Simulation summary

compound & space group & theory & remark & ΔE_mix vs. P4/mmm Cs₂ZnF₅ and P4/mmm Cs₂ZnCl₅ [meV per atom] \\
\hline
ZnCs₂Cl₃F₂ & Amm2, #38 & PBEsol & doubtful: the cell and its end members may not have kept one structure & -1.576 \\